We ran DFT-r2SCAN on a rhombohedral BaCa₆O₁₇P₄(011̄2) slab (space group R3̄m) (outermost layer a half layer of BaO, subsurface 2 O) and found that its surface energy σ is 0.86 J/m2. We ran r2SCAN+rVV10 with HSE06 band edges on a magnesium vacancy defect in trigonal Mg₂SrAs₂ (space group P3̄m1) (growth conditions giving the lowest defect formation energy) and found that its defect formation enthalpy with the Fermi energy at midgap is 1.27 eV. We ran DFT-HSE06 on potassium at the barium position in monoclinic Al₂CaBa₂As₄ (space group C2/m) and found that its (0/-) acceptor level above the valence band is 0.04 eV and its (0/-) acceptor level below the conduction band is 0.80 eV. When aluminum at the zinc position in monoclinic Sn₂Zn₂As₃N (space group C2) (at the chemical potentials of the host's decomposition phases) is calculated with r2SCAN with HSE06 band edges (remark: further charges may be stable), the defect formation enthalpy with the Fermi energy at midgap is 1.93 eV. We ran r2SCAN+rVV10 on the (101) surface of Ag2InGaTe4 (space group I-4) (ending in Ag over Te and Ag, from the bulk band edges) and found that its IP is 5.09 eV. We ran DFT-r2SCAN on a triclinic ReCaBa₂O₆(100) slab (space group P1̄) (outermost layer BaO₂, subsurface O) and found that its work function φ is 2.55 eV. When an orthorhombic potassium barium phosphate(001) slab (space group Pnma) (outermost layer Ba, subsurface 2 O) is calculated with DFT-r2SCAN, the surface energy σ is 0.59 J/m2. We ran DFT-HSE06 on an orthorhombic ordered GeSe₀.₇₅S₀.₂₅(100) slab (space group Pmn2₁) (outermost layer Ge₂Se₂, subsurface Ge₂SeS, from the bulk band edges) and found that its IP is 4.75 eV. We ran r2SCAN+rVV10 with HSE06 band edges on an aluminum interstitial in orthorhombic AlAuTe₂ (space group Ibam) (remark: further charges may be stable) and found that its emission bandwidth at 300 K for electron capture by a center of charge +2 is 0.18 eV. When nitrogen at the sulfur position in 3R-tungsten disulfide (site at 0 0 0.25, multiplicity 3, Wyckoff letter a) is calculated with r2SCAN+rVV10 with HSE06 band edges, the (0/-) acceptor level above the valence band is 0.09 eV and the (0/-) acceptor level below the conduction band is 1.51 eV. When a neutral Se vacancy in Sc2Se3 (space group Fddd) (site 16e at 0.37 0.12 0.12, Se-rich) is calculated with DFT-r2SCAN, the formation energy before relaxation is 4.25 eV and the net moment change is 0.0 μ_B. We ran r2SCAN+rVV10 on a rhombohedral GdRbS₂(101̄1) slab (space group R3̄m) (outermost layer a half layer of Rb, subsurface S) and found that its E − E_VBM of occupied surface states is 0.19 eV and its tensile surface stress τ averaged over in-plane directions is 0.4 N/m. We ran r2SCAN+rVV10 on trigonal Bi₄As₂Se₃ (space group P3̄m1) and found that its energy above hull (E_hull) is 30 meV per atom, its cohesive energy of the solid is 2.95 eV per atom, its density ρ is 8.06 g/cc and its spin-orbit-corrected formation energy per atom is -0.140 eV per atom. When a monoclinic Ir₂BaSi₉(111) slab (space group C2/c) (outermost layer BaSi, subsurface 4 Si) is calculated with DFT-r2SCAN, the calculated band gap at the surface is 0.00 eV. We ran r2SCAN with HSE06 band edges on oxygen at the arsenic position in monoclinic Be₂Si₂AsP₃ (space group C2) and found that its number of unpaired electrons in the +1 charge state is 0.00, its number of unpaired electrons in the 0 charge state is 1 and its number of unpaired electrons in the -1 charge state is 0.00. When a tetragonal palladium(II) oxychloride(101) slab (space group I4₁/amd) (outermost layer Cl, subsurface Pd, from the bulk band edges) is calculated with DFT-HSE06, the electron affinity is 4.82 eV.